Simulation summary

Compound  Case  Method  Result
gaseous GaBr3(py)⁺  doublet, cation of: tribromo(pyridine)gallium  ωB97X-D3(BJ)  shortest Ga–Br bond length (central atom to ligand) 2.230 Å; longest center-to-ligand Ga–Br distance 2.369 Å; d(Ga–N) 1.963 Å; smallest Br–Ga–Br valence angle 75 deg; ∠(Br–Ga–Br)_max 123 deg; minimum Br-Ga-N angle 108 deg
gaseous GaBr3(SMe2)⁺  doublet, cation of: tribromo(dimethyl sulfide)gallium  ωB97X-D3(BJ)  shortest Ga–Br bond length (central atom to ligand) 2.227 Å; longest center-to-ligand Ga–Br distance 2.371 Å; d(Ga–S) 2.314 Å; smallest Br–Ga–Br valence angle 75 deg; ∠(Br–Ga–Br)_max 126 deg; minimum Br-Ga-S angle 107 deg
gaseous GaBr3(OMe2)⁺  doublet, cation of: tribromo(dimethyl ether)gallium  ωB97X-D3(BJ)  shortest Ga–Br bond length (central atom to ligand) 2.221 Å; longest center-to-ligand Ga–Br distance 2.356 Å; d(Ga–O) 1.931 Å; smallest Br–Ga–Br valence angle 76 deg; ∠(Br–Ga–Br)_max 126 deg; minimum Br-Ga-O angle 106 deg